First-principles data

With r²SCAN-D4/SMD//B3LYP-D4, we obtain for the aqueous-phase H2O2 oxidation of the Si(OH)3-SiH(SiH3)2 cluster model of Si at its Si-Si bond (3 further explicit waters, etchant at 1 mol/L, multistep oxidation) (remark: this method missed its lab check; in ωB97M-V/SMD it lies below a neighboring minimum, so is no barrier from that side) a G_rel of the Si–O bond-forming, H-transfer transition state TS1 (25 °C, zero at separated reactants) of 59.4 kJ mol⁻¹. Calculations on ZrN [Fm-3m] (in hydrostatic tension) with RPBE (remark: past the first instability in r2SCAN) yield a hydrostatic tensile stress at a mean linear strain of 20% of 38.1 GPa. With r²SCAN+rVV10, we obtain for polar orthorhombic (Pca21) Hf0.5Zr0.5O2 with La on 6.25% of the cation sites and Ta on 6.25% of the cation sites ((001) film at +2% biaxial strain, one quasi-random Hf14Zr14La2Ta2O64 cell) a volume/cation of 35.11 Å3, an average polar distortion amplitude per anion, measured from the fluorite positions of 0.249 Å and an average in-plane stress (positive = tensile, negative = compressive) of 7.5 GPa. Calculations on the intermediate in the aqueous cleavage of the Ge-O bond of Ge(OH)3-OSiH3 (a cluster model of SiGe's oxide) by OH⁻ (2 further explicit waters, etchant at 1 mol/L, associative path; at this point: adduct) with ωB97M-V/SMD//B3LYP-D4 yield a Wiberg index of the scissile Ge–O bond to the leaving group of 0.55, an IAO atomic charge at the Ge centre of 1.71 e and a partial charge on the leaving oxygen from intrinsic atomic orbital analysis of -1.02 e. With r²SCAN+rVV10, we obtain for anatase TiO2 with 1 In for Ti and 1 Cl for O in 16 formula units (lowest arrangement found, stress-free) (remark: this method missed its lab check; the rutile cell can't hold a distortion that may lower it; these methods wrongly put other TiO2 phases below rutile) an E_rel (rutile reference) of 42.3 meV per formula unit. Calculations on the band of the antisymmetric deformation of GeH3 bonded to Ge (2 modes per cell) at the reacting site after the step Ge2H6(g) → Ge2H5* + H* (at the two atoms of one dimer (bare Ge and bare Ge)) on (2×1) Si(001) with H termination everywhere else (2.4 nm² cell) with PBEsol (remark: the product may have lower forms) yield an intensity-weighted band center in the harmonic approximation of 835 cm^-1. Calculations on interstitial W in Zn2SnO4 [P4122] with r2SCAN (remark: the spin is unsure; a lower state may be missing; the guest may have taken a host atom's site) yield a no. of unpaired e⁻ (charge +6) of 0.0, a no. of unpaired e⁻ (charge +5) of 1 and a no. of unpaired e⁻ (charge +4) of 2. With r²SCAN on HSE06 geometries, we obtain for an indium atom occupying a zirconium lattice site in monoclinic ZrO2 (charge +1, spin 1, about C1 symmetry, nucleus: O with 3 Zr at 2.10 to 2.17 Å and 1 O at 2.32 Å, 5.07 Å from the atom with the most spin) (remark: a lower, rearranged state exists) a C_Q(¹⁷O) of -4.73 MHz and an atomic spin population (Voronoi partitioning) of 0.305 electrons.